Simulation summary

We ran r²SCAN on CaSiSe3 (space group #2) and found that its density is 3.38 g/cm³, its energy above competing phases is 51 meV/atom and its cohesive energy is 4.06 eV/atom.

We ran GGA-PBE on HfPd2Au (space group I4/mmm) and found that its net magnetic moment is 0.00 μB/atom.